DFT results

DFT (PBEsol) gives ZrRuFeSn (space group F-43m) (+2.4% uniaxial strain along [110]) a density of states within about 0.2 eV of the Fermi level of 0.175 states/eV per atom, a mean Fermi velocity of 2.017 10⁵ m/s, an energy relative to the unstrained cell of 7.157 meV/atom and a uniaxial stress, positive in tension of 6.066 GPa.
HISS gives SnSeTe (space group P-3m1) (+3% biaxial strain in the (0001) plane) (remark: doubtful) a density of states within about 0.2 eV of the Fermi level of 0.436 states/eV per atom.